{"formula": "monoclinic HfO₂", "sg": "P2₁/c", "case": "Hf-site Cu, charge 0, spin 1/2, about C1 symmetry, nucleus: O with 3 Hf at 2.06 to 2.16 Å and 1 O at 2.35 Å, 2.35 Å from the atom with the most spin", "xc": "r2SCAN on HSE06 geometries", "remark": "a lower, rearranged state exists", "quadrupole coupling eQVzz/h of ¹⁷O [MHz]": -2.82, "net spin on the atom (in its Voronoi cell) [electrons]": 0.204}